DFT results

| crystal | system | theory | remark | result |
|---|---|---|---|---|
| InGaZnO$_4$ in the amorphous state | Zn atom (bonded to 5 O; 3.57 Å from the defect) at an O vacancy holding one H (charge -1; as H on metal; the missing O was bonded to 3 In and 1 Zn; nearest metals In at 2.1 Å, In at 2.1 Å, In at 2.4 Å, Zn at 2.4 Å and Zn at 3.0 Å) | DFT (r2SCAN) | not checked against measurements; a learned potential made the glass; it may ionize in a larger cell; metals trap two of the electrons, and in HSE06 such forms are almost never as stable as charge +1; without the cell's charged background, about 0.2 eV higher per unit of positive charge; with the core hole its sign may differ | initial-state ΔBE(Zn 1s) vs. the Zn mean in the defect-free film 0.19 eV; initial-state contribution to the Zn 1s binding energy shift, referenced to the same atom with no defect present 0.03 eV |
| H-covered GaN(000-1) | reaction SiH2(g) + H* → SiH3* (insertion in a surface bond) at a surface N atom, H on three top atoms in four, 1.05 nm² cell | ωB97M-V//r2SCAN+rVV10 | not checked against measurements | activation barrier relative to the adsorbed state 3.23 eV; reverse activation barrier E$_a$(rev) 3.56 eV |